## Zn₅CdS₂Se₄ (P1, no. 1)
HSE06 results
computed band gap: 2.46 eV